DFT results

single-layer BiOCl contacted by Sc(0001) by r2SCAN+rVV10 (remark: the sheet didn't stay whole) -> Wad (unrelaxed) 5.071 J m⁻², interlayer distance 1.809 Å, WF of the contact 3.671 eV, vacuum level shift on adding the 2D layer 1.087 eV